* Ga2Si2O7 (110) surface (C2/m), 9.7 Å slab: HSE06 surface energy γ 0.48 J m-2
* Cr2NiB2 (100) surface (Immm), 10.6 Å slab: r²SCAN surface energy γ 4.03 J m-2
* Sr2CaBN3 (P4/mmm), (110) surface, 7.8 Å film: PET-OMat-S (machine-learned potential) surface energy γ 0.46 J m-2
* K2LiInAs2 (Cmce), (110) surface, 9.9 Å film: r²SCAN surface energy γ 0.50 J m-2
* InAu2Sb (110) surface (P4/mmm), 5.6 Å slab: r²SCAN surface energy γ 0.47 J m-2
* ScAsTe (100) surface (P4/nmm), 3.9 Å slab: PBEsol surface energy γ 0.60 J m-2
* BaMg2Sn2 (P4/nmm), (100) surface, 9.7 Å film: PBEsol surface energy γ 0.72 J m-2
* Ce2Ni2Sn (001) surface (Immm), 3.9 Å slab: PBEsol surface energy γ 1.31 J m-2
* KCrS2 (P-3m1), (10-10) surface, 9.3 Å film: HSE06 surface energy γ 0.47 J m-2
* Sc2Mn2Ga2C (100) surface (C2/m), 13.0 Å slab: GAM (remark: doubtful: it includes the strain energy of another functional's geometry) surface energy γ 0.88 J m-2
* Ta3WMn2 (P4/mmm), (110) surface, 8.7 Å film: r²SCAN surface energy γ 3.12 J m-2
* YNbSi (001) surface (I4/mmm), 15.5 Å slab: r²SCAN+SOC (remark: doubtful: it includes the strain energy of another functional's geometry) surface energy γ 0.84 J m-2
* In4GaTe5 (Immm), (010) surface, 6.1 Å film: HSE12s (remark: doubtful: it includes the strain energy of another functional's geometry) surface energy γ 0.11 J m-2
* LaAuCu2 (R3m), (11-20) surface, 6.4 Å film: optPBE-vdW (remark: doubtful: it includes the strain energy of another functional's geometry) surface energy γ 1.05 J m-2
* orthorhombic LaYO3 (Pnma), (100) surface, 9.1 Å film: r²SCAN surface energy γ 1.13 J m-2
* MgTiZn2 (Fm-3m), (110) surface, 11.1 Å film: r²SCAN+D3(BJ) surface energy γ 1.63 J m-2
* Al2BiSbO8 (100) surface (Cmmm), 9.6 Å slab: PBEsol surface energy γ 1.78 J m-2
* Ba5Mg (110) surface (P4/mmm), 6.1 Å slab: r²SCAN surface energy γ 0.32 J m-2
* CdHgZn3Te5 (010) surface (Cm), 8.8 Å slab: PET-OMAD-S (machine-learned potential) surface energy γ 0.25 J m-2
* V5GaGe2 (101) surface (I4/mcm), 10.6 Å slab: PET-MAD-S 1.6 (machine-learned potential) surface energy γ 2.25 J m-2
* Ti2Ta5 (100) surface (I4/mmm), 8.2 Å slab: HSE06 (remark: doubtful: it includes the strain energy of another functional's geometry) surface energy γ 2.27 J m-2
* CeSi2 (110) surface (I4_1/amd), 8.6 Å slab: PBEsol surface energy γ 1.16 J m-2
* ScSe (11-20) surface (P-6m2), 5.4 Å slab: HSE06 (remark: doubtful: it includes the strain energy of another functional's geometry) surface energy γ 0.81 J m-2
* Zr2CoNi (010) surface (P2_1/m), 6.0 Å slab: HSE06 (remark: doubtful: it includes the strain energy of another functional's geometry) surface energy γ 2.03 J m-2